Computed values

formula & space group & case & method & largest single-site spin moment (m_max) [Bohr magnetons] \\
\hline
CrVO3 & R32 & +2% biaxial strain in the (0001) plane & revTPSS & 2.710 \\
Rb2NaCr3F12 & R-3m & - & PBE+U & 2.900 \\